[a learned potential (on structures that it relaxed and DFT didn't)] orthorhombic intermetallic ZrMnAl (Imma), ion: Mn, by: vacancy, directions: 1: MLIP migration energy for vacancy-mediated Mn diffusion along the most favorable pathway = 0.87 eV